{"formula": "CsNaHfO3", "sg": "#63", "case": "T = 600 K", "xc": "r2SCAN", "median speed of the phonons responsible for heat conduction along the easiest heat-flow direction [km/s]": 2.2, "median heat-carrier lifetime in the most thermally conductive direction [ps]": 3.6}